## low-density a-InGaZnO₄ model with ρ = 5.53 g·cm⁻³, O atom (neighbours In at 2.07 Å (which has 5 O), In at 2.13 Å (6 O), In at 2.18 Å (6 O); 2.93 Å from the defect) at an O vacancy (charge +1; the missing O was bonded to 3 In and 1 Ga; nearest metals Ga at 1.8 Å, In at 2.3 Å, In at 2.5 Å, In at 2.7 Å and Ga at 3.3 Å)
DFT-r2SCAN results
remark: a learned potential made the glass; this form is never the stable one in HSE06
s-like net spin within the atom's PAW radius: 0.007 electrons
p-projected spin density integrated over the atomic PAW sphere: 0.052 electrons